| compound | space group | functional | theoretical band gap [eV] |
|---|---|---|---|
| Y2Ni15Ag2 | R-3m | r2SCAN | 0.00 |